DFT results

β-Si3N4(0001) slab terminated by 6.0 NH2 and 6.0 NH per square nanometer of surface, F atom (in F5Mo; bonded to Mo; 2.1 Å above the adsorbate-free surface's top heavy atom; one of 4 alike) of reacted MoF6 (split into F5H2MoN (with NH2 from the slab, with no bond to the surface) and F (on Si)), surface coverage 0.67 nm⁻²
functional: r2SCAN on r2SCAN+rVV10 geometries
remark: other products may be lower; less sure, as electrons probably drifted into a level that the hole pulls down
final-state Bader charge of F, including the core-hole charge: 0.04 e
ΔN_Bader of the adsorbate (core-hole state minus ground state, overestimates charge transfer): 0.32

anatase TiO2 in I4_1/amd, defect pair of F at the O position and Mg at the Ti position (FO–MgTi), charge -1, atom: F with 2 Ti at 2.07 Å, 1 Mg at 2.09 Å and 2 O at 2.52 to 2.53 Å, part of the defect
functional: r2SCAN
net Bader charge on F in the ground state: -0.80 e

calcium fluoride CaF2 in Fm-3m, defect pair of a missing Ca atom and a H interstitial (v_Ca–H_i), q = -1
functional: r2SCAN
2-atom average of the F net atomic charge (Bader) at 3.8 Å from the defect center: -0.85 e
2-atom average of the F net atomic charge (Bader) at 3.9 Å from the defect center: -0.85 e
QTAIM charge of a single Ca atom 4.6 Å away from the defect centre: 1.69 e

distorted cubic TaN(100) without adsorbates, F atom (bonded to Mo; 3.4 Å above the adsorbate-free surface's top heavy atom) of intact adsorbed MoF6, surface coverage 0.65 nm⁻²
functional: r2SCAN on r2SCAN+rVV10 geometries
remark: the thin slab distorts; the surface is metastable, as it has a lower form; at best metastable, as a reacted form is lower
F Bader charge (ground state): -0.63 e
final-state Bader charge of F, including the core-hole charge: 0.02 e
ΔN_Bader of the adsorbate (core-hole state minus ground state, overestimates charge transfer): 0.76

clean TiN(100), F atom (bonded to N; one of 3 alike) of intact adsorbed NF3, surface coverage 0.86 nm⁻²
functional: r2SCAN on r2SCAN+rVV10 geometries
remark: at best metastable, as a reacted form is lower
F Bader charge (ground state): -0.30 e
final-state Bader charge of F, including the core-hole charge: 0.09 e
ΔN_Bader of the adsorbate (core-hole state minus ground state, overestimates charge transfer): 0.99

bare Mo(110), F atom (bonded to 3 Mo of the surface; one of 2 alike) of reacted XeF2 (split into Xe (on Mo) and 2 × F (on Mo)), coverage 0.89 per nm²
functional: r2SCAN on r2SCAN+rVV10 geometries
remark: other products may be lower
F Bader charge (ground state): -0.76 e
final-state Bader charge of F, including the core-hole charge: -0.09 e
ΔN_Bader of the adsorbate (core-hole state minus ground state, overestimates charge transfer): 0.35

bare RuAl(110), F atom (in C2H6FSi; bonded to Si, and to Ru of the surface) of reacted SiMe3F (split into C2H6FSi (on Ru) and CH3 (on Ru)), coverage 1.00 per nm²
functional: r2SCAN on r2SCAN+rVV10 geometries
remark: other products may be lower
F Bader charge (ground state): -0.85 e
final-state Bader charge of F, including the core-hole charge: -0.10 e
ΔN_Bader of the adsorbate (core-hole state minus ground state, overestimates charge transfer): 0.56

clean NiAl(110), F atom (in F5W; bonded to W, and to Al of the surface; F-W 2.12 Å, F-surface Al 1.83 Å) of reacted WF6 (split into F5W (on Al and Ni) and F (on Al)), surface coverage 1.08 nm⁻²
functional: r2SCAN on r2SCAN+rVV10 geometries
remark: other products may be lower
F Bader charge (ground state): -0.81 e
final-state Bader charge of F, including the core-hole charge: -0.09 e
ΔN_Bader of the adsorbate (core-hole state minus ground state, overestimates charge transfer): 0.61

intermetallic CoAl in Pm-3m, fluorine trapped by the aluminum vacancy, 4 Al and 1 Co neighbouring F, after migration of one Co from its own sublattice to that of Al
functional: r2SCAN
remark: run without spin, though r2SCAN would give the crystal moments
net Bader charge of fluorine: -1.01 e
volume of the F atom's Bader basin: 9.5 Å³

Ru in P6_3/mmc, F–vacancy complex, F in 3-fold Ru coordination
functional: r2SCAN
net Bader charge of fluorine: -0.68 e
volume of the F atom's Bader basin: 8.8 Å³

AlN(10-10), with one F on each top Al and one H on each top N, surface F atom (bonded to Al, and to Hf of the adsorbate; level with the adsorbate-free surface's top heavy atom; one of 2 alike) beside intact adsorbed HfCl4, coverage 1.08 per nm²
functional: r2SCAN on r2SCAN+rVV10 geometries
F Bader charge (ground state): -0.86 e
final-state Bader charge of F, including the core-hole charge: -0.06 e

Al in Fm-3m, single F atom in the aluminum vacancy (V_Al), shifted away from the vacancy centre,, supercell with 108 lattice sites
functional: r2SCAN
net Bader charge of fluorine: -1.05 e
shortest fluorine-aluminum distance: 1.95 Å
distance of the fluorine atom from its nominal lattice position: 1.54 Å
F coordination number (CN): 3
trace of the relaxation volume tensor: 2.5 Å³
lowest eigenvalue of the elastic dipole tensor: -1.5 eV

NbAl3 in I4/mmm, F trapped at a vacancy of Al, the lowest of the inequivalent Al sites, F next to 1 Al and 2 Nb
functional: r2SCAN
net Bader charge of fluorine: -0.93 e
volume of the F atom's Bader basin: 10.6 Å³

gallium nitride GaN, defect pair of a F interstitial and a H interstitial (F_i–H_i), charge 0, atom: F with 3 Ga at 1.94 to 2.15 Å and 5 N at 2.31 to 2.43 Å, part of the defect
functional: r2SCAN
net Bader charge on F in the ground state: -0.84 e

intermetallic Al3Sc in Pm-3m, F interstitial (F_i), lowest-energy site, F coordinated by 3 Al and 1 Sc
functional: r2SCAN
net Bader charge of fluorine: -1.10 e
volume of the F atom's Bader basin: 10.4 Å³

hydroxylated α-Al2O3(0001), with 15.3 bridging OH per nm², F atom (bonded to Mo) of intact adsorbed MoF6, coverage 0.73 per nm²
functional: r2SCAN on r2SCAN+rVV10 geometries
remark: a bond of the surface opens; less sure, as electrons probably drifted into a level that the hole pulls down; a charge-transfer final state, so the main line may lie higher
final-state Bader charge of F, including the core-hole charge: 0.07 e
ΔN_Bader of the adsorbate (core-hole state minus ground state, overestimates charge transfer): 0.50

clean amorphous InGaZnO4, F atom (bonded to Xe, and to In of the surface) of intact adsorbed XeF2, surface coverage 0.86 nm⁻²
functional: r2SCAN on r2SCAN+rVV10 geometries
remark: one small patch, and a learned potential made the glass; at best metastable, as a reacted form is lower; less sure, as electrons probably drifted into a level that the hole pulls down
final-state Bader charge of F, including the core-hole charge: 0.00 e
ΔN_Bader of the adsorbate (core-hole state minus ground state, overestimates charge transfer): 0.52

monoclinic HfO2 in P21/c, F on O's site next to Mg on Hf's site, charge -1, on the O site with 3 Hf at 2.04 to 2.14 Å, atom: F with 2 Hf at 2.13 to 2.23 Å, 1 Mg at 2.19 Å and 4 O at 2.54 to 2.77 Å, part of the defect
functional: r2SCAN
net Bader charge on F in the ground state: -0.81 e

bare (0001)-oriented cobalt surface, F atom (bonded to Mo; F-Mo 1.83 Å; one of 2 alike) of intact adsorbed MoF6, surface coverage 1.19 nm⁻²
functional: r2SCAN on r2SCAN+rVV10 geometries
remark: at best metastable, as a reacted form is lower
F Bader charge (ground state): -0.56 e

molybdenum silicide Mo3Si in Pm-3n, F interstitial (F_i), lowest-energy site, F coordinated by 1 Si and 3 Mo
functional: r2SCAN
net Bader charge of fluorine: -0.95 e
volume of the F atom's Bader basin: 7.7 Å³

(101)-oriented α-cristobalite SiO2 with 4.9 × 10¹⁴ surface Si-CH3 groups/cm², F atom (in ClF, which has no bond to the surface; bonded to Cl) of reacted ClF3 (split into ClF (with no bond to the surface), CH3F (with CH3 from the slab, with no bond to the surface) and F (on Si)), surface coverage 0.61 nm⁻²
functional: r2SCAN on r2SCAN+rVV10 geometries
remark: other products may be lower; less sure, as electrons probably drifted into a level that the hole pulls down
final-state Bader charge of F, including the core-hole charge: 0.14 e
ΔN_Bader of the adsorbate (core-hole state minus ground state, overestimates charge transfer): 0.24

bare (111)-oriented rhodium surface, F atom (bonded to 3 Rh of the surface; one of 2 alike) of reacted NF3 (split into N (on Rh) and 3 × F (on Rh)), surface coverage 1.01 nm⁻²
functional: r2SCAN on r2SCAN+rVV10 geometries
remark: other products may be lower
F Bader charge (ground state): -0.62 e
final-state Bader charge of F, including the core-hole charge: -0.04 e
ΔN_Bader of the adsorbate (core-hole state minus ground state, overestimates charge transfer): 0.47
CLS_max − CLS_min for F 1s over like atoms (initial state): 0.11 eV

bare (111)-oriented copper surface, F atom (bonded to 3 Cu of the surface) of adsorbed atomic F, surface coverage 1.14 nm⁻²
functional: r2SCAN on r2SCAN+rVV10 geometries
F Bader charge (ground state): -0.72 e
final-state Bader charge of F, including the core-hole charge: -0.07 e
ΔN_Bader of the adsorbate (core-hole state minus ground state, overestimates charge transfer): 0.35

PtAl2 in Fm-3m, F migration by the interstitial mechanism, at the highest saddle for diffusion in three dimensions, F next to 3 Al
functional: r2SCAN
net Bader charge of fluorine: -0.95 e
volume of the F atom's Bader basin: 10.3 Å³